Calculated properties

We ran DFT-HSE06 on a (100) slab of zirconium silicide (ZrSi2) (space group Cmcm, no. 63) (slab thickness = 7.3 Å) and found that its average DOS within approximately ±0.2 eV of the Fermi level is 0.567 states/eV per atom.
When substitutional Pb on the As site in lautite (AsCuS) (1 in every 16 substituted) is calculated with r²SCAN+SOC, the average DOS within approximately ±0.4 eV of the Fermi level is 0.154 states/eV per atom.
We ran r²SCAN+D3(BJ) on CV2 (space group Pbcn, no. 60) and found that its average DOS within approximately ±0.4 eV of the Fermi level is 0.574 states/eV per atom.
When SrAgIn2 intermetallic (space group R-3m, no. 166) is calculated with PET-MAD-S 1.6 (machine-learned potential), the volume per atom is 28 Å³ per atom.
We ran MACE-MPA-0 (machine-learned potential) on a (010) slab of CrCo5 intermetallic (space group Cm, no. 8) (slab thickness = 7.4 Å) and found that its surface energy σ is 2.7 J/m2.
When MgCu2Zn6 intermetallic (space group C2/m, no. 12) is calculated with PET-OMat-S (machine-learned potential), the volume per atom is 15 Å³ per atom.
When the neutral Se vacancy (site 1 of 4) in Ga3In5Se4Te4 (space group Cm, no. 8) (cell size N_atoms = 48) is calculated with r²SCAN+D3(BJ), the computed largest gap near E_F is 0.648 eV and the computed gap between the highest occupied and lowest unoccupied levels is 0.648 eV.
We ran DFT-PBEsol on Ti6Ir5 intermetallic (space group Cmmm, no. 65) and found that its formation enthalpy is -0.7 eV atom⁻¹.
When a (010) slab of LaIrAl intermetallic (space group Pnma, no. 62) (slab thickness = 8.5 Å) is calculated with optPBE-vdW (remark: doubtful: it includes the strain energy of another functional's geometry), the surface energy σ is 1.3 J/m2.
We ran DFT-r2SCAN on Ti2Ni2AlBi (space group I-42d) and found that its lattice parameter along the a axis is 5.873 Å and its c is 11.74 Å.
When a (110) slab of Pt5Ni4Cu intermetallic (space group P4/mmm, no. 123) (slab thickness = 3.8 Å) is calculated with PBEsol+DMFT, the computed band gap is 0.0 eV.
We ran DFT-PBEsol on Ni6ZnCdO14 (space group R3) and found that its mixing enthalpy with respect to R-3 Ni3ZnO7 and R-3 Ni3CdO7 is 13.10 meV atom⁻¹.
When a neutral Mn antisite on the As site in AsCaMn2N (space group Cmcm, no. 63) (cell size N_atoms = 30) is calculated with optB88-vdW+U, the computed gap between the highest occupied and lowest unoccupied levels is 0.000 eV.
We ran AM05 on Rh3Pt4Pd intermetallic (space group C2/m, no. 12) and found that its average DOS within approximately ±0.4 eV of the Fermi level is 1.627 states/eV per atom.
We ran DFT-r2SCAN on a neutral Bi antisite on the Te site in Bi2GeTeY4 (space group P2/m, no. 10) (cell size N_atoms = 32) and found that its mean radial displacement of the defect's first coordination shell (positive outward) is -0.021 Å and its largest displacement magnitude among host-lattice atoms is 0.027 Å.
When substitutional Re on the Ge site in GeS2 (space group P4_2/nmc, no. 137) (1 in every 8 substituted) is calculated with DFT-r2SCAN (remark: doubtful: the moment doesn't fit the electron count, so bands are partly filled on this k-mesh), the computed gap between the highest occupied and lowest unoccupied levels is 0.000 eV.
We ran MACE-MPA-0 (machine-learned potential) on a (110) slab of MnNi2Ga3 intermetallic (space group P4/mmm, no. 123) (slab thickness = 7.7 Å) and found that its surface energy σ is 1.1 J/m2.
When InSbTe4 (space group C2/m, no. 12) is calculated with DFT-PBEsol, the average DOS within approximately ±0.2 eV of the Fermi level is 0.580 states/eV per atom, the Hill shear modulus is 9.55 GPa, the polycrystalline Young's modulus (Hill) is 27.06 GPa, the isotropic Poisson ratio (VRH) is 0.417, the longitudinal acoustic velocity (polycrystalline average) is 3.122 km/s and the transverse acoustic velocity v_T in polycrystalline form is 1.178 km/s.
We ran DFT-r2SCAN on a (101) slab of RhAl8 intermetallic (space group I4/mmm, no. 139) (slab thickness = 10.7 Å) and found that its surface energy σ is 1.1 J/m2.
When LaNi2Zn5 intermetallic (space group Immm, no. 71) is calculated with BLYP, the average DOS within approximately ±0.2 eV of the Fermi level is 0.533 states/eV per atom.
When a (001) slab of AsNaS2 (space group C2/c, no. 15) (slab thickness = 13.7 Å) is calculated with DFT-r2SCAN, the ionisation energy is 5.2 eV.
We ran DFT-r2SCAN on substitutional Rh on the Se site in beta-InSe (1 in every 16 substituted) (remark: doubtful: it includes the strain energy of another functional's geometry) and found that its ΔE_sub is 3.3 eV.
When Li substituting for Cu in TiCuAl4 (space group I4/mmm) (1 in 4) is calculated with DFT-PBEsol, the ΔE_sub is 0.5 eV.
We ran HSEsol on B3H8K (space group P2_1/m, no. 11) and found that its computed largest gap near E_F is 7.070 eV and its computed gap between the highest occupied and lowest unoccupied levels is 7.070 eV.